First-principles data

r²SCAN+rVV10 run on Bi2Sb in R-3m finished: density = 8.57 g/cm3, decomposition energy ΔE_d (compound minus competing phases) = 37 meV/atom, E_coh = 2.60 eV/atom, total DOS at the Fermi energy = 0.13 per eV per atom; vs experiment: density = 8.886 g/cm³ (287.15 K, specific gravity of Bi-Sb alloy)
r²SCAN+rVV10 run on monoclinic Co₂NiCu₃As₃ in P2₁/m, monoclinic (remark: the magnetic order is undecided) finished: highest magnetic moment on any atom = 0.43 Bohr magnetons, saturation magnetization = 0.05 T, magnitude of the spin polarization at the Fermi level = 18 %, energy change from FM to the most stable non-FM ordering = 0.0 meV per magnetic atom
r2SCAN run on Mn4OsIrPd4 in Amm2 (remark: the magnetic order is undecided) finished: magnetic moment = 0.07 μB/atom
r2SCAN run on trigonal Sc₇Si₃ in P312, trigonal (remark: the magnetic order is undecided) finished: magnetic moment = 0.04 μB/atom
r²SCAN+rVV10 run on monoclinic MgAuInSe₂ in P2₁/m, monoclinic finished: enthalpy of formation = -0.81 eV/atom
r2SCAN run on orthorhombic ZnRu₂O₅ in Pmn2₁, orthorhombic finished: enthalpy of formation = -1.29 eV/atom
r²SCAN+rVV10 run on monoclinic Zn₃O₂(CO₃) in C2, monoclinic finished: enthalpy of formation = -1.59 eV/atom
r2SCAN run on monoclinic La₂Ni in C2/m, monoclinic finished: cell volume per atom = 28.2 Å3/atom
r2SCAN run on tetragonal Ti₅NbNi₄ in P4/m, tetragonal finished: enthalpy of formation = -0.28 eV/atom
r2SCAN run on tetragonal Ni₂Pd₉InSe₂ in P4/mmm, tetragonal finished: computed band gap = 0.00 eV
r2SCAN run on rhombohedral ScIn₅O₄ in R3̄m, rhombohedral finished: cell volume per atom = 17.6 Å3/atom
r2SCAN run on monoclinic magnesium metasilicate in C2/m, monoclinic finished: shear modulus μ = 92 GPa, elastic modulus (E) = 227 GPa; vs experiment: MgSiO3 (perovskite): shear modulus = 175 GPa (aggregate average, Brillouin spectroscopy); MgSiO3 (phase not stated): Young's modulus = 90 GPa (ceramic)